Simulation summary

Calculations on ZrIr$_5$ [Cmmm] with DFT (r2SCAN) yield a states at Fermi level with spin-orbit coupling of 0.88 per eV per atom and a cohesive energy with spin-orbit coupling of 6.72 eV/atom.

Calculations on C$_{18}$H$_{16}$N$_2$O$_4$ [P-1] with r2SCAN+rVV10 yield a mean Bader basin volume (C) of 9.9 Å³, a mean Bader basin volume (H) of 5.5 Å³, a mean Bader basin volume (O) of 17.6 Å³ and a mean Bader basin volume (N) of 14.3 Å³.

Calculations on strontium cobaltite (SrCoO$_3$) [Cmc2$_1$] with hybrid DFT (HSE06) yield a calculated band gap of 0.00 eV.

Calculations on CaPt2Al2 [I4/mmm] with DFT (r2SCAN) yield a colour CIELAB (L*) of 88, a colour CIELAB (a*) of -4, a colour CIELAB (b*) of 14 and a colour CIELAB (C*) of 14.

Calculations on ikaite (CaCO$_3$·6H$_2$O) with r2SCAN+rVV10 yield a field gradient Vzz (Ca) of 2.39 ×10²¹ V/m², a field gradient's asymmetry (Ca) of 0.10, a quadrupole coupling size (Ca) of 2.36 MHz, a highest NQR line (Ca) of 0.504 MHz, a field gradient Vzz (C) of 3.00 ×10²¹ V/m² and a field gradient's asymmetry (C) of 0.05.

With hybrid DFT (HSE06), we obtain for Au3Sn2Bi [P21/m] a calculated band gap with spin-orbit coupling of 0.00 eV.

With DFT (r2SCAN), we obtain for La3AuAl3Sn2 [P-62m] a unscreened plasma energy of free electrons of 2.89 eV, a least unscreened plasma energy over polarisations of 2.38 eV, a lowest plasmon of 13.02 eV, a plasmonic quality −ε1/ε2 at 633 nm of 0.02, a sunlight absorbed by an opaque piece of 43 % and a daylight through a 10 nm film of 20 %.

Calculations on C$_6$H$_8$Li$_2$O$_4$ [P-1] with r2SCAN+rVV10 yield an elastic constant (C24) of -0.7 GPa, an elastic constant (C25) of -1.2 GPa, an elastic constant (C26) of 0.1 GPa, an elastic constant (C34) of 0.7 GPa, an elastic constant (C35) of 0.0 GPa and an elastic constant (C36) of 0.1 GPa.

With r2SCAN+rVV10 shifted to the HSE06 gap, we obtain for K2CuBr2Cl [Cmcm] a refractive index at long wavelengths of 1.69, an electronic permittivity of 2.86, a refractive index at 589 nm of 1.72, a birefringence at long wavelengths of 0.050, a birefringence at 589 nm of 0.053 and a Abbe number of 29.

Calculations on PbGeS$_3$ [P2$_1$/c] with r2SCAN+rVV10 yield an electrons per atom (filled shells, Pb 6s) of 1.9, a band centre from the valence band top (filled shells, Pb 6s) of -6.64 eV, an electrons per atom (filled shells, Pb 6p) of 1.5, an electrons per atom (filled shells, Ge 4s) of 1.2, a band centre from the valence band top (filled shells, Ge 4s) of -10.08 eV and an electrons per atom (filled shells, Ge 4p) of 2.2.

With DFT (r2SCAN), we obtain for La$_6$Rh$_2$C [P2$_1$/c] a calculated band gap of 0.00 eV.

Calculations on Cu$_2$HfIn [Fm-3m] with DFT (r2SCAN) yield a states at the Fermi level per eV per atom of its element (Cu 3d) of 0.072, a states at the Fermi level per eV per atom of its element (Hf 5d) of 0.67, a states at the Fermi level per eV per atom of its element (In 5s) of 0.010 and a states at the Fermi level per eV per atom of its element (In 5p) of 0.17.